Calculated properties

Compound, System, Theory, Remark, Energy of the crystal that it was cut from relative to the bulk monoclinic (P21/c) phase [meV per cation]
"free-standing HfO₂ slab (parent phase: polar orthorhombic Pca21, orientation: (001), cation layers: 6)", "polar axis c, with 2 × (O added as a peroxide) on each face per 26 Å² cell, faces named by its polarization as cut", r²SCAN+rVV10, not checked against measurements, 44.8